First-principles data

Crystal; Case; Functional; Net moment [μB per atom]
chromium trichloride; atomically thin sheet, under an in-plane biaxial strain of +1.5%; LDA; 0.75